Calculated properties

## cubic TiMnRhPb (space group F-43m)
vdW-DF3-opt2 results
frequency of the lowest Γ-point optical mode (negative values denote imaginary frequencies): 179.2 1/cm

## orthorhombic Y2Se2Te (space group Immm)
GAM results
volume per atom: 33.8 A^3/atom

## hexagonal WMo3Se8 (space group P-6m2), -0.75% uniaxial strain along [11-20]
PET-OMAD-S+D3(BJ) (machine-learned potential) results
frequency of the lowest Γ-point optical mode (negative values denote imaginary frequencies): 21.56 1/cm

## tetragonal perovskite strontium stannate
PBEsol+U+D3(BJ)-ATM results
average ε∞: 4.395
isotropically averaged refractive index n(λ → ∞): 2.096
Δn (ne − no): 0.021

## monoclinic LaYTa2O8 (space group P2)
SevenNet-0+D3(BJ) (machine-learned potential) results
VRH shear modulus G: 59.26 GPa
Young's modulus (Voigt–Reuss–Hill average): 154.7 GPa
Poisson's ratio (Voigt–Reuss–Hill average): 0.305
aggregate compressional wave velocity VP: 5.289 km/s
polycrystalline transverse sound velocity: 2.800 km/s
Debye characteristic temperature from elastic data: 394.9 K

## tetragonal Zr3ScAu4 (space group I4mm)
MACE-MPA-0 (machine-learned potential) results
incompressibility: 117 GPa

## tetragonal Hf3Si (space group I4/mmm)
SevenNet-0 (machine-learned potential) results
ΔHf: -0.25 eV/atom

## LaPt2AgSi2 (space group P-3m1)
WC results
density of states N(E) averaged over approximately EF ± 0.2 eV: 0.561 states/eV per atom

## monoclinic CO2 (carbon dioxide) (space group C2), -3% biaxial strain in the (001) plane, other dimensions held
hybrid DFT (HSE06) results
theoretical minimum direct energy gap: 10.33 eV

## rhombohedral Sn2GeSi2 (space group R-3m), -0.8% biaxial strain in the (0001) plane
DFT (LDA) results
volume per atom: 25.3 A^3/atom

## W3Sn (space group Pm-3n)
DFT (r2SCAN) results
density of states N(E) averaged over approximately EF ± 0.2 eV: 0.491 states/eV per atom

## beta-cristobalite SiO2 (space group I-42d)
HSE06+BSE results
binding energy Eb of the lowest-energy direct exciton: 1.475 eV
real part of the complex refractive index at 589 nm with excitonic effects: 1.501
experiment: SiO2 (phase not stated): refractive index 1.54 (powder, filler pigment); SiO2 (α-quartz, P3121): exciton binding energy 0.6 eV (single crystal, approximate, absorption edge minus first exciton peak)

## rhombohedral Zr6CSb (space group R-3)
r²SCAN+rVV10 results
theoretical band gap: 0.00 eV

## ullmannite-type IrBiSe
DFT (PBEsol) results
volume per atom: 20.8 A^3/atom

## tetragonal GdIr2Ga2 (space group I4/mmm), -2% uniaxial strain along [001]
PBEsol+U results
density of states N(E) averaged over approximately EF ± 0.2 eV: 0.450 states/eV per atom
spin polarization near EF: -8.96 %
maximum atom-resolved spin moment: 6.924 μB

## Hg4SeTe3 (space group Amm2)
Stillinger-Weber (force field) results
frequency of the lowest Γ-point optical mode (negative values denote imaginary frequencies): 38.74 1/cm

## hexagonal SrCo2Al9 (space group P6/mmm)
PET-OMat-S (machine-learned potential) results
ΔHf: -0.40 eV/atom

## ScZnIn (space group F-43m)
WC results
density of states N(E) averaged over approximately EF ± 0.2 eV: 0.238 states/eV per atom
mean Fermi velocity ⟨vF⟩: 3.880 10⁵ m/s

## tetragonal CaMg2Ag3 (space group P4/mmm)
DFT (r2SCAN) results
theoretical density: 5.613 g/cc
⟨dNN⟩: 2.917 angstrom
length of lattice vector a: 3.431 angstrom
c-axis length: 10.36 angstrom
avg. 1NN shell distance (Ag site): 3.130 angstrom

## trigonal Zn2Hg4Se5Te (space group P3m1), +2% biaxial strain in the (10-10) plane
Stillinger-Weber (force field) results
remark: without LO-TO splitting
highest Γ-point phonon frequency: 305 1/cm

## AgSc2AsSe2 (space group I-4m2)
BEEF-vdW results
frequency of the lowest Γ-point optical mode (negative values denote imaginary frequencies): 29.76 1/cm

## monoclinic Nb3W2Mo (space group P2/m), +0.75% uniaxial strain along [001]
r²SCAN+SOC results
density of states N(E) averaged over approximately EF ± 0.2 eV: 0.624 states/eV per atom

## Cu3AgCl4 (space group I-42m), +1.6% biaxial strain in the (001) plane, other dimensions held
DFT (PBEsol) results
strain energy: 3.563 meV/atom
average in-plane normal stress (+ tensile, − compressive): 1.717 GPa

## tetragonal Ti2GaSb3 (space group P-4m2), on the lattice of Zr2GaSb3
DFT (r2SCAN) results
density of states N(E) averaged over approximately EF ± 0.2 eV: 0.490 states/eV per atom